## Ca3Pd2 in R-3, rhombohedral, neutral boron interstitial (B_i), periodic cell with 30 atoms
r2SCAN results
max. displacement of host atoms: 0.910 angstrom

## Sc4InAl3N8 in R3m, rhombohedral
r2SCAN results
a-axis length: 3.080 angstrom
length of lattice vector c: 60.55 angstrom

## Hf2ZrCN2 (100) surface in Immm, orthorhombic, 9.7 Å thick film
PBEsol results
work function Φ: 3.13 eV

## Sc2Rh6B in Fm-3m, cubic
PBEsol results
polycrystalline Poisson's ratio ν (Hill average): 0.297
vL (polycrystal): 6.110 km s⁻¹
aggregate shear-wave velocity VS: 3.282 km s⁻¹
θD from elastic constants: 455.0 K

## zinc silicate phase II, substitutional arsenic on the zinc site (AsZn), substituted fraction x = 1/8
DD-RSH-CAM results
computed energy gap between occupied and unoccupied states: 3.850 eV
total magnetic moment per cell: 1 μB
highest spin magnetic moment among all atomic sites: 0.452 μB

## cabriite (Pd2CuSn), neutral hydrogen interstitial (H_i), periodic cell with 32 atoms
HSE12s results
DOS within ~0.4 eV of EF: 0.354 states/eV per atom

## Ta3Al2C in P4132, Ga substituting for Al, 1 in 8
r2SCAN results
substitutional energy: 0.17 eV

## Ge4SSe3, sheet
PBEsol results
IP: 4.36 eV

## In2GaAlTe4 in C2, (100) surface, 10.5 Å film
r2SCAN results
average distance from each atom to its closest neighbor: 2.748 angstrom
separation of the film's two opposite outermost atomic planes: 10.96 angstrom
minimum interatomic distance: 2.494 angstrom

## Ti5Mo2C7 in R-3m, rhombohedral, substitutional vanadium on the titanium site (site 1 of 3), 6.67% V doping
r²SCAN+SOC results
DOS within ~0.4 eV of EF: 0.265 states/eV per atom

## Ca2GeS4 in Ama2, Al substituting for Ge, 1 in 4
HSE06 results
computed largest Eg near the Fermi energy: 3.656 eV
computed energy gap between occupied and unoccupied states: 0.000 eV

## MnFePd3Ni3 in Pmmm, orthorhombic
SOGGA11 results
magnetic moment: 1.16 μ_B/atom

## Mo2Re2S5Te3 in Pm
rVV10 results
formation energy from the elements: -0.41 eV atom⁻¹

## La2Ni3MnGe4 in P-4m2, tetragonal, substitutional aluminum on the germanium site (AlGe) (site 1 of 3), substituted fraction x = 1/16
PBEsol results
DOS within ~0.4 eV of EF: 0.634 states/eV per atom
DOS spin polarization near EF: 4.41 %
total magnetic moment per cell: 10.59 μB
highest spin magnetic moment among all atomic sites: 2.841 μB

## TiTa5Pt2 in P-4m2, tetragonal
EAM (force field) results
single-crystal elastic constant C44: 28.12 GPa
polycrystalline Poisson's ratio ν (Hill average): 0.374
vL (polycrystal): 3.837 km s⁻¹
aggregate shear-wave velocity VS: 1.722 km s⁻¹
θD from elastic constants: 220.7 K

## Mo2SSe2Te in R3m, rhombohedral, neutral molybdenum on the tellurium site (MoTe), periodic cell with 24 atoms
r²SCAN+rVV10 results
mean outward relaxation of the nearest neighbours around the defect: -0.091 angstrom
max. displacement of host atoms: 0.096 angstrom

## PrAlH6 in R-3m, rhombohedral
PBEsol results
average volume per atom: 8.7 Å³/atom

## Fe6AlGe in P4/mmm, tetragonal
PBEsol results
DOS within ~0.4 eV of EF: 0.709 states/eV per atom
DOS spin polarization near EF: -43.53 %
highest spin magnetic moment among all atomic sites: 2.315 μB

## La8As3Se5 in R-3m, rhombohedral, neutral selenium vacancy (VSe) (site 1 of 3), periodic cell with 32 atoms
HSE06 results
DOS within ~0.4 eV of EF: 0.397 states/eV per atom

## LaAg4Al2 in I4/mmm, (100) surface, 3.5 Å film
r2SCAN results
average distance from each atom to its closest neighbor: 2.838 angstrom
separation of the film's two opposite outermost atomic planes: 2.757 angstrom
minimum interatomic distance: 2.731 angstrom

## TiFeIrGa in F-43m, cubic, substitutional platinum on the iridium site (PtIr), substituted fraction x = 1/8
r2SCAN results
remark: doubtful
substitutional energy: 0.38 eV

## Mo15SiSb11 in Cm
r²SCAN+SOC results
DOS within ~0.4 eV of EF: 0.544 states/eV per atom

## zinc aluminum selenide in P-42m, tetragonal, neutral selenium self-interstitial (Se_i), relative to the pure elements, supercell of 56 atoms
LDA results
remark: doubtful: it includes the strain energy of another functional's geometry
formation energy: 1.75 eV

## CsLuTe2 (11-20) surface in P6_3/mmc, hexagonal, 11.0 Å thick film
r2SCAN results
surface energy γ: 0.40 J/m^2